{"compound": "otherwise H-covered 4H-SiC(0001) with bilayer steps", "system": "reaction Cl* → Cl(g) (desorption of a radical) at a surface C atom at a step's edge, a neighbouring C bears H, 2.62 nm² cell", "method": "RPBE//r2SCAN+rVV10", "remark": "not checked against measurements", "energy of desorption [eV]": 2.67}
{"compound": "N-adatom-decorated GaN(0001)-(2×2) covered with H apart from the reacting site", "system": "reaction C2H5* → C2H5(g) (desorption of a radical) at a surface N adatom, a neighbouring Ga bears H, 1.05 nm² cell", "method": "HSE06-D3(BJ)//r2SCAN+rVV10", "remark": "not checked against measurements", "energy of desorption [eV]": 4.06}
{"compound": "4H-SiC(112̄0), otherwise H-terminated", "system": "reaction SiH3* → SiH3(g) (desorption of a radical) at a surface Si atom, a neighbouring C bears H, 1.07 nm² cell", "method": "ωB97M-V//r2SCAN+rVV10", "remark": "not checked against measurements", "energy of desorption [eV]": 3.44}
{"compound": "otherwise bare β2(2×4)-reconstructed GaAs(001) surface", "system": "reaction H* → H(g) (desorption of a radical) at a surface As atom, a neighbouring As bears nothing, the dimer is a top one, 2.55 nm² cell", "method": "rev-vdW-DF2//r2SCAN+rVV10", "remark": "not checked against measurements", "energy of desorption [eV]": 1.82}
{"compound": "otherwise H-covered diamond(001)-2×1", "system": "reaction CH3* → CH3(g) (desorption of a radical) at a surface C atom, a neighbouring C bears H, 1.01 nm² cell", "method": "RPBE//r2SCAN+rVV10", "remark": "not checked against measurements", "energy of desorption [eV]": 3.31}